Calculated properties

monoclinic HfO2 in P2_1/c, sulfur-vacancy pair (S_O–V_O), charge +1, spin 1/2, on the O site with 3 Hf at a mean 2.08 Å and the O site with 3 Hf at a mean 2.08 Å, about C1 symmetry, nucleus: Hf with 6 O at 2.03 to 2.24 Å and 1 S at 3.24 Å, 3.43 Å from the atom with the most spin; PBEsol on HSE06 geometries (remark: hardly checked against measurements for such a metal; the orbital term is left out, and may be large; the isotropic part lacks core polarization); ¹⁷⁷Hf isotropic hyperfine parameter a_iso: 130 MHz; ¹⁷⁷Hf dipolar HFC A_dip (A∥ = A_iso + 2A_dip): 9.42 MHz